Ba3GaSb3 (space group Pnma), 121Sb Mössbauer spectrum / r2SCAN+rVV10 / average isomer shift relative to InSb: 0.77 mm/s